Simulation summary

Compound & Case & Method & Remark & Result \\
\hline
α-Al$_2$O$_3$ with a hydroxylated (0001) facet carrying terminal OH at 5.1 nm⁻² and bridged OH at 5.1 nm⁻² & surface O atom (bonded to 3 Al; accepting an H bond from N; 2.4 Å below the adsorbate-free surface's top heavy atom) beside reacted NH3 (turned into NH4 (with H from the slab, with no bond to the surface)), coverage = 0.73/nm2 & r2SCAN ΔSCF on r2SCAN+rVV10 geometries & other products may be lower & O 1s core ionization energy (relative to the vacuum level of the surface with no adsorbate, calibrated using one experimental peak) 536.06 eV; oxygen 1s core-electron binding energy shift (ΔCEBE) from the same level in the substrate -0.46 eV; O 1s BE shift from the substrate line (initial-state part only) -0.70 eV; final-state contribution to the O 1s core-level shift relative to the substrate peak 0.24 eV \\
bare anatase TiO2(101) & surface O atom (bonded to 2 Ti, and to Hf of the adsorbate; level with the adsorbate-free surface's top heavy atom; one of 3 alike) beside the adsorbed product of the step Hf(NMe2)3* → Hf(NMe2)2* + NMe2* (earlier: Hf(NMe2)4 dissociates at its bond to NMe2), coverage 0.86 per nm² & PBEsol ΔSCF on r2SCAN+rVV10 geometries & its lab check passed, but had no case like this; the product may have lower forms & O 1s core ionization energy (relative to the vacuum level of the surface with no adsorbate, calibrated using one experimental peak) 535.69 eV; oxygen 1s core-electron binding energy shift (ΔCEBE) from the same level in the substrate 0.02 eV \\
α-cristobalite SiO2(101) with 4.9 single silanols per nm² & O atom (in CH3O3Zn; bonded to 2 O) of the adsorbed product of the step O-ZnMe* + O3 → O-Zn(OOOMe)* (earlier: ZnMe2 binds at O-H and loses Me as CH4), coverage 0.61 per nm² & PBEsol ΔSCF on r2SCAN+rVV10 geometries & its lab check passed, but had no case like this; the product may have lower forms; less sure, as electrons probably drifted into a level that the hole pulls down & O 1s core ionization energy (relative to the vacuum level of the surface with no adsorbate, calibrated using one experimental peak) 540.53 eV; oxygen 1s core-electron binding energy shift (ΔCEBE) from the same level in the substrate 2.59 eV \\
unfunctionalized (0001) face of hexagonal La$_2$O$_3$ & O atom (bonded to H and C, and to 2 La of the surface) of intact adsorbed HCOOH, coverage = 0.83/nm2 & HSE06 ΔSCF on r2SCAN+rVV10 geometries & its lab check passed, but had no case like this; at best metastable, as a reacted form is lower; a bond of the surface opens; a little less sure, as it converged slowly & O 1s core ionization energy (relative to the vacuum level of the surface with no adsorbate, calibrated using one experimental peak) 537.01 eV \\
hydroxylated m-HfO$_2$($\bar{1}$11) with 2.3 terminal OH, 2.3 bridging OH and 2.3 H$_2$O per nm² & surface O atom (bonded to O and 3 Hf; 2.4 Å below the adsorbate-free surface's top heavy atom; one of 2 alike) beside reacted F2 (split into 2 × F (on Hf)), coverage = 0.76/nm2 & r2SCAN ΔSCF on r2SCAN+rVV10 geometries & its lab check passed, but had no case like this; other products may be lower; less sure, as electrons probably drifted into a level that the hole pulls down & O 1s core ionization energy (relative to the vacuum level of the surface with no adsorbate, calibrated using one experimental peak) 536.94 eV; oxygen 1s core-electron binding energy shift (ΔCEBE) from the same level in the substrate 2.20 eV; final-state contribution to the O 1s core-level shift relative to the substrate peak 0.05 eV \\
hydroxylated wurtzite ZnO(0001), with 5.6 bridging OH per nm² & surface O atom (bonded to 2 H and Zn; donating an H bond to O; 0.7 Å above the adsorbate-free surface's top heavy atom) beside reacted SiH3(NiPr2) (split into C6H16NSi (on O) and H (on Zn)), coverage 0.92 per nm² & PBEsol ΔSCF on r2SCAN+rVV10 geometries & its lab check passed, but had no case like this; the slab has an unscreened polarization field; the slab's own field lowers the top's lines by roughly 0.2 eV against the substrate's; other products may be lower & O 1s core ionization energy (relative to the vacuum level of the surface with no adsorbate, calibrated using one experimental peak) 536.09 eV; oxygen 1s core-electron binding energy shift (ΔCEBE) from the same level in the substrate 2.57 eV \\
bare Ir(111) slab & O atom (bonded to C and Ti, and to Ir of the surface; one of 3 alike) of intact adsorbed Ti(OiPr)4, coverage = 0.63/nm2 & r2SCAN ΔSCF on r2SCAN+rVV10 geometries & its lab check passed, but had no case like this & O 1s core-level binding energy (CLBE, Fermi-level reference, aligned to one measured peak) 531.38 eV \\
hydroxylated monoclinic ZrO2(-111), with 4.5 bridging OH per nm² & O atom (bonded to C, and to Zr of the surface) of intact adsorbed EtCOOH, coverage 0.75 per nm² & HSE06 ΔSCF on r2SCAN+rVV10 geometries & its lab check passed, but had no case like this; at best metastable, as a reacted form is lower; a bond of the surface opens & O 1s core ionization energy (relative to the vacuum level of the surface with no adsorbate, calibrated using one experimental peak) 536.75 eV; oxygen 1s core-electron binding energy shift (ΔCEBE) from the same level in the substrate 2.11 eV \\
m-phase HfO$_2$(010) film between TiN(001) contacts & O atom (bonded to 1 Mg at 1.92 Å, 1 Hf at 1.95 Å and 1 Ti at 1.96 Å; bonded to the added Mg; 2.0 Å into the monoclinic HfO2(010) from the electrode's outer plane) at Mg on Hf's site (3.2 Å into the monoclinic HfO2(010) from the electrode's outer plane) in a stack & PBEsol ΔSCF on r2SCAN geometries & atoms' shifts narrowly missed their lab check; one small model of the interface; the stack has a lower, rebuilt form; the oxide's binding energies are probably too high & O 1s XPS peak position in binding energy (E$_F$ = 0, calibrated to one measured peak) 530.28 eV \\
bare (010)-oriented β-Ga$_2$O$_3$ surface & O atom (bonded to H and C; donating an H bond to O) of intact adsorbed HCOOH, coverage = 0.73/nm2 & HSE06 ΔSCF on r2SCAN+rVV10 geometries & its lab check passed, but had no case like this; the surface is metastable, as it has a lower form; at best metastable, as a reacted form is lower; a bond of the surface opens & O 1s core ionization energy (relative to the vacuum level of the surface with no adsorbate, calibrated using one experimental peak) 537.77 eV; oxygen 1s core-electron binding energy shift (ΔCEBE) from the same level in the substrate 1.48 eV \\
Si(100)-(2×1):H,OH with one of each on every dimer and all OH along the same edge of the row & surface O atom (bonded to H and Si, and to Si of the adsorbate; donating an H bond to O; 0.1 Å below the adsorbate-free surface's top heavy atom) beside intact adsorbed SiH2, coverage = 0.85/nm2 & HSE06 ΔSCF on r2SCAN+rVV10 geometries & its lab check passed, but had no case like this; the surface is metastable, as it has a lower form; at best metastable, as a reacted form is lower & O 1s core ionization energy (relative to the vacuum level of the surface with no adsorbate, calibrated using one experimental peak) 537.78 eV \\
pristine Si$_{0.5}$Ge$_{0.5}$(100) with buckled dimers in a p(2×2) arrangement & O atom (bonded to C, and to Si of the surface) of intact adsorbed HCOOH, coverage = 0.82/nm2 & HSE06 ΔSCF on r2SCAN+rVV10 geometries & one random arrangement of the alloy; less sure, as electrons probably drifted into a level that the hole pulls down & O 1s core ionization energy (relative to the vacuum level of the surface with no adsorbate, calibrated using one experimental peak) 538.78 eV \\